DFT results

crystal & space group & system & functional & remark & result \\
\hline
alpha-quartz SiO$_{2}$ & - & gold interstitial, total magnetic moment 0 μB for q = +1 and 1 μB for q = 0 & HISS & one charge is never the lowest (negative U); such values missed their lab check & reorganization energy in charge state +1, from the optimized geometry of charge state 0 1.82 eV; Huang–Rhys factor S for relaxation in charge state +1 from the geometry of charge state 0 84; effective phonon energy ħΩ in charge state +1, along the +1/0 configuration coordinate 18 meV; reorganization energy in charge state 0, from the optimized geometry of charge state +1 2.10 eV; Huang–Rhys factor S for relaxation in charge state 0 from the geometry of charge state +1 120; effective phonon energy ħΩ in charge state 0, along the +1/0 configuration coordinate 16 meV \\
monoclinic HfO$_{2}$ & - & substitutional calcium impurity at the hafnium site, total magnetic moment 1 μB for q = -1 and 0 μB for q = -2 & DD-r²SCAN & one charge is never the lowest (negative U); from an extrapolated curve; such values missed their lab check & reorganization energy in charge state -1, from the optimized geometry of charge state -2 1.22 eV; Huang–Rhys factor S for relaxation in charge state -1 from the geometry of charge state -2 36 \\
wurtzite GaN & - & substitutional rhodium impurity at the gallium site, total magnetic moment 2 μB for q = 0 and 3 μB for q = -1 & HISS & such values missed their lab check & reorganization energy in charge state 0, from the optimized geometry of charge state -1 0.71 eV; Huang–Rhys factor S for relaxation in charge state 0 from the geometry of charge state -1 13; effective phonon energy ħΩ in charge state 0, along the 0/-1 configuration coordinate 49 meV; reorganization energy in charge state -1, from the optimized geometry of charge state 0 0.74 eV; Huang–Rhys factor S for relaxation in charge state -1 from the geometry of charge state 0 14; effective phonon energy ħΩ in charge state -1, along the 0/-1 configuration coordinate 47 meV \\
β-Si3N4 & P63/m & Ge on Si's site next to a vacancy of N, on the N site with 3 Si neighbours at a mean 1.73 Å, net spin 1 μB at charge 0 and 0 μB at charge -1, in a metastable form at charge -1 & HISS & such values missed their lab check & reorganization energy in charge state 0, from the optimized geometry of charge state -1 1.22 eV; Huang–Rhys factor S for relaxation in charge state 0 from the geometry of charge state -1 32; effective phonon energy ħΩ in charge state 0, along the 0/-1 configuration coordinate 33 meV; reorganization energy in charge state -1, from the optimized geometry of charge state 0 1.23 eV; Huang–Rhys factor S for relaxation in charge state -1 from the geometry of charge state 0 31; effective phonon energy ħΩ in charge state -1, along the 0/-1 configuration coordinate 35 meV \\
c-Si & - & boron–nickel complex (B$_\text{Si}$–Ni$_\text{i}$), total magnetic moment 1 μB for q = 0 and 0 μB for q = -1 & r2SCAN & from an extrapolated curve; such values missed their lab check & reorganization energy in charge state 0, from the optimized geometry of charge state -1 0.17 eV \\
α-Al$_{2}$O$_{3}$ & - & substitutional ruthenium impurity at the aluminum site, total magnetic moment 1 μB for q = 0 and 0 μB for q = -1 & DD-r²SCAN & such values missed their lab check & reorganization energy in charge state 0, from the optimized geometry of charge state -1 1.14 eV; Huang–Rhys factor S for relaxation in charge state 0 from the geometry of charge state -1 13; effective phonon energy ħΩ in charge state 0, along the 0/-1 configuration coordinate 78 meV; reorganization energy in charge state -1, from the optimized geometry of charge state 0 1.12 eV; Huang–Rhys factor S for relaxation in charge state -1 from the geometry of charge state 0 13; effective phonon energy ħΩ in charge state -1, along the 0/-1 configuration coordinate 76 meV \\
Ga1 In1 O4 Zn1 & No. 10 & vacancy–hydrogen complex (v$_\text{O}$–H$_\text{i}$), cations ordered, O site, first shell of 1 Ga + 3 In with mean distance 2.15 Å, m$_{tot}$ = 0 μB at q = +3 and 1 μB at q = +2, metastable (not lowest-energy) state at q = +2 & HSE06 & one charge is never the lowest (negative U); the pair isn't bound at some charges; an unsure charge correction; such values missed their lab check & reorganization energy in charge state +3, from the optimized geometry of charge state +2 0.91 eV; Huang–Rhys factor S for relaxation in charge state +3 from the geometry of charge state +2 35; effective phonon energy ħΩ in charge state +3, along the +3/+2 configuration coordinate 21 meV; effective phonon energy ħΩ in charge state +2, along the +3/+2 configuration coordinate 18 meV; PL FWHM (0 K, hole capture, initial charge +2) 0.43 eV \\
4H-SiC & - & oxygen–vacancy complex (O$_\text{C}$–v$_\text{Si}$), hk configuration, C(h) and Si(k) sites, total magnetic moment 2 μ_B for q = 0 and 1 μ_B for q = -1 & HSE06 & such values missed their lab check & reorganization energy in charge state 0, from the optimized geometry of charge state -1 0.33 eV; Huang–Rhys factor S for relaxation in charge state 0 from the geometry of charge state -1 4.7; effective phonon energy ħΩ in charge state 0, along the 0/-1 configuration coordinate 61 meV; reorganization energy in charge state -1, from the optimized geometry of charge state 0 0.33 eV; Huang–Rhys factor S for relaxation in charge state -1 from the geometry of charge state 0 4.4; effective phonon energy ħΩ in charge state -1, along the 0/-1 configuration coordinate 66 meV \\